Simulation summary

Measurements on unstrained ZrSe2 (P-3m1) find a = 3.771, c = 6.129 Å and a density of 5.47 g/cm³. Calculations on ZrSe2 (P-3m1) (-3% uniaxial strain along [11-20]) with PBE+D3(BJ) yield a length of lattice vector a of 3.721 Å, a c-axis length of 6.045 Å, a mass per unit volume of 5.815 g/cm3, a mean nearest-neighbour distance of 2.668 Å, a smallest first-neighbour distance of zirconium of 2.668 Å and a d_max from Zr to its first coordination shell of 2.686 Å.

Calculations on rhombohedral Y3Sc3InN7 (R3m, #160) (-1.5% uniaxial strain along [0001]) with PBE yield an energy difference ΔE with respect to the unstrained lattice of 2.975 meV/atom and a uniaxial stress σ (positive in tension) of -4.693 GPa.

Calculations on GaSb-I (+0.8% uniaxial strain along [001]) with PBE+D3 yield a V/N of 29.5 Å^3/atom.

With PBE+D3(BJ), we obtain for Cd2Hg2Cl3I5 (Pmm2) (+3% biaxial strain in the (001) plane, other dimensions held) an electron effective mass m* of 0.28 m₀.

With PBEsol, we obtain for hexagonal MoVS4 (P-6m2, #187) (+1.5% biaxial strain in the (0001) plane) a total magnetic moment per atom of 0.11 μB/atom.

With rev-vdW-DF2, we obtain for Re2S3Se (Pm) a N(E) within ~0.4 eV of E_F of 0.299 states/eV per atom.

With PBE, we obtain for cubic NdLaCrGa6 (F-43m, #216) a formation enthalpy of -0.49 eV per atom.

With PBEsol, we obtain for NbWMoSi6 (Fmm2) a V/N of 13.7 Å^3/atom.